Computed values

an O vacancy near the interface of amorphous SiO2 on amorphous InGaZnO4, 0.7 Å into the amorphous InGaZnO4 from interface 2 by HSE06 hybrid DFT (remark: one site in one model; one charge is only metastable; the glass itself may hold the carrier; this method missed its lab check) → transition level above valence band of amorphous InGaZnO4 (+1/0) 2.96 eV
O vacancy with added H near the amorphous Al2O3/amorphous InGaZnO4 interface, at a depth of 6.6 Å in amorphous InGaZnO4 from interface 2 by r2SCAN meta-GGA (remark: one site in one model; one charge is only metastable; the passivant doesn't stay bonded at the defect; includes a wider rearrangement of the stack; the same calculation in HSE06 missed its lab check) → transition level above valence band of amorphous InGaZnO4 (+3/+2) 2.66 eV